We ran r2SCAN+rVV10 on a rutile ruthenium dioxide (101)/rhombohedral LiRhO2(0001) junction (remark: this method failed a lab check: work of separation) and found that its work of separation (WoS) is 1.10 J m⁻².
When Pmc21 AlInN2(010) [wurtzite (10-10)] on Pnma YScO3(110) is calculated with r2SCAN+rVV10, the work of separation (WoS) is 1.67 J m⁻², the closest atomic contact across the interface is 2.11 Å and the interface dipole barrier is 0.499 eV.
When a cubic titanium nitride (100)/chalcopyrite silver aluminum telluride (110) junction is calculated with r2SCAN+rVV10 (remark: this method failed a lab check: work of separation), the work of separation (WoS) is 0.648 J m⁻².
We ran r2SCAN+rVV10 on bilayer MoNCl3 and found that its reversible work of separation per unit interface area is 0.158 J m⁻², its shear stiffness is 7.93 GPa/nm and its interlayer gap d_gap (nucleus to nucleus) is 0.734 Å.
We ran r2SCAN+rVV10 on a rhombohedral nickel subsulfide (10-11)/cubic LaPd3(100) junction and found that its work of separation (WoS) is 2.38 J m⁻², its closest atomic contact across the interface is 2.62 Å and its contact potential difference Φ(Ni3S2) − Φ(LaPd3) is 1.65 eV.
We ran r2SCAN+rVV10 on I4/mmm KrF2(112) on Fm-3m NaF(100) and found that its work of separation (WoS) is 0.144 J m⁻², its closest atomic contact across the interface is 2.41 Å and its interface dipole barrier is 0.229 eV.
We ran r2SCAN+rVV10 on a monoclinic CuNbO3(021)/orthorhombic dicalcium silicide (001) junction and found that its work of separation (WoS) is 2.12 J m⁻², its closest atomic contact across the interface is 1.77 Å and its interface dipole barrier is 2.31 eV.
When a chalcopyrite zinc tin antimonide (100)/cubic calcium selenide (100) junction is calculated with r2SCAN+rVV10, the work of separation (WoS) is 0.192 J m⁻², the closest atomic contact across the interface is 3.41 Å and the interface dipole barrier is 0.266 eV.